{"formula": "oxygen vacancy near the a-Al2O3/a-InGa3Zn2O8 interface", "case": "0.3 Å into the amorphous InGa3Zn2O8 from interface 1, at a site bonded to 1 Al + 1 Ga + 1 Zn, Fermi level at the VBM of amorphous InGa3Zn2O8, against O2 molecules", "xc": "DFT-r2SCAN", "remark": "one site in one model; includes a wider rearrangement of the stack; not converged with the cell's size; a lower structure may be missing; not checked against measurements", "ΔEf, charge state +2 [eV]": 0.02}
{"formula": "the gas-phase reaction [GeCl2]2 → 2 GeCl2", "xc": "ωB97M-V//PBE0-D3(BJ)", "remark": "not checked against measurements", "reaction enthalpy for dissociation at 298 K [kJ mol⁻¹]": 71.5, "ΔGr at 298 K and 1 bar [kJ mol⁻¹]": 23, "ΔGr at 500 K and 1 bar [kJ mol⁻¹]": -12, "ΔGr at 700 K and 1 bar [kJ mol⁻¹]": -46}
{"formula": "Σ9 (111)/(-1-15)[1-10] asymmetric tilt grain boundary in diamond-cubic Si", "xc": "DFT-PBEsol", "remark": "not checked against measurements", "grain-boundary energy, γGB [J m⁻²]": 0.607}
{"formula": "low-density non-crystalline InGaZnO4 (mass density 4.75 g/cm³)", "case": "O atom (bonded to 1 Ga and 2 Zn; 2.66 Å from the defect) at interstitial H (charge -1; as a hydroxyl; nearest metals Zn at 2.6 Å, In at 2.7 Å, Ga at 2.7 Å, Zn at 2.8 Å and Ga at 2.9 Å)", "xc": "LAK on r²SCAN geometries", "remark": "such values missed their lab check; a learned potential made the glass; metals trap two of the electrons, and in HSE06 such forms are almost never as stable as charge +1; includes a lasting rearrangement of the glass; the sign means little, as η is near 1", "¹⁷O NMR quadrupolar coupling parameter C_Q [MHz]": -3.79}